| crystal | space group | method | result |
|---|---|---|---|
| tetragonal Bi₂LiNa(111) surface | P4/mmm, tetragonal | r2SCAN | work function 3.65 eV |
| cubic N₈H₃₂SnTe₃Br₂₄ | Pm3̄m, cubic | HSE06+D3 | magnetic moment 0.00 μB per atom |
| MnCu4In | P63mc | r2SCAN | formation energy -0.06 eV per atom |
| cubic ScLa₃O | Pm3̄m, cubic | r2SCAN+rVV10 | elongation of the equilibrium shape 1; flatness of the equilibrium shape 1; share of the equilibrium shape on its main form of face 45 %; mean surface energy of the equilibrium shape 1.136 J/m²; formation energy of a 5 nm particle -1.014 eV per atom; sphericity of the equilibrium shape 0.95 |
| monoclinic Y₂Si₃O₃N₄ | P2₁, monoclinic | r2SCAN | magnetic moment 0.00 μB per atom |
| Ba2La2O5 | Pnma | r2SCAN | bulk modulus 67 GPa |
| rhombohedral MnZnO₃ | R3c, rhombohedral | r2SCAN | shear modulus 111 GPa; Young's modulus 286 GPa |
| MgTiRh | P4/nmm | r2SCAN+rVV10 | density 6.03 g/cm³; energy above competing phases 3 meV/atom; cohesive energy 4.77 eV/atom; states at Fermi level 0.50 per eV per atom |